Simulation summary

* α-cristobalite SiO2(101) slab bearing 4.9 single silanols (≡Si-OH) per square nanometer of surface, band of the O-H stretch of hydrogen-bonded OH bonded to Si (the lower in wavenumber of 2 such; one mode per cell) at the reacting site after the step O-H* + RuCpEt(CO)2 → O-Ru(C5H5)(CO)2* + C2H6, 1.6 nm² cell: GGA-PBEsol (remark: the product may have lower forms) average length of the bonds undergoing the stretching vibration 0.999 Å